Calculated properties

With r²SCAN, we obtain for the oxygen–beryllium complex (O_N–Be_B) in h-BN (at the measured lattice, charge 0, atom: B with 2 N at 1.42 to 1.43 Å and 1 O at 1.44 Å, 1.4 Å from the defect) a Bader charge of B (ground state) of 2.25 e and a change in the Bader charge of B (from the perfect crystal) of 0.03 e.
With r²SCAN, we obtain for one B atom captured by the C monovacancy in CNTi2 [I41/amd] (B coordinated by 6 Ti) a Bader charge of B of -1.62 e and a Bader volume of B of 12.5 Å³.